First-principles data

With HSE06 hybrid DFT, we obtain for a V<sub>O</sub> center in zinc tungstate (P2/c) (site 4g at 0.28 0.39 0.06) (remark: further charges may be stable) a transition level above valence band (+2/+1) of 3.20 eV, a transition level below conduction band (+2/+1) of 1.19 eV, a transition level above valence band (+1/0) of 3.47 eV, a transition level below conduction band (+1/0) of 0.92 eV, a transition level above valence band (0/-2) of 4.11 eV and a transition level below conduction band (0/-2) of 0.28 eV.
Calculations on the (001) facet of SmMoO<sub>4</sub>F (P2<sub>1</sub>/c) (O termination above F (out of OF), O (out of OF) and Mo) with r2SCAN meta-GGA yield an outer atoms move out from slab middle (O) of 0.05 Å.
With r²SCAN+U, we obtain for the (111) facet of SrV<sub>4</sub>O<sub>9</sub> (P4/n) (O (out of VO<sub>2</sub>) termination above O (out of VO<sub>2</sub>), VO (out of VO<sub>2</sub>), O, VO (out of VO<sub>2</sub>) and O) an outer atoms move out from slab middle (O) of -0.52 Å.
Calculations on the (101) facet of CaLa<sub>2</sub>Cu<sub>2</sub>O<sub>6</sub> (I4/mmm) (CuO termination above O, from the bulk band edges) with HSE06 hybrid DFT yield an ionization energy of 4.99 eV.